crystal, symmetry, system, theory, remark, result
tetragonal Si₃GeSn₂, I4̄m2, -, DFT-PBEsol, -, bulk elastic modulus 67 GPa
monoclinic TiVHf₂Si₄, Pm, "Mo substitutional on vanadium (Mo(V)), site fraction 1/4", DFT-r2SCAN, doubtful: it includes the strain energy of another functional's geometry, substitution energy E_sub 0.25 eV
L11 CuNi, -, "(101̄0) surface, 5.0 Å slab", optB88-vdW, -, mean density of states in a window of roughly ±0.2 eV centred on EF 1.314 states/eV per atom
rhombohedral GeSb₂S₂Te₂, R3m, -, DFT-PBEsol, -, calculated electronic band gap 0.37 eV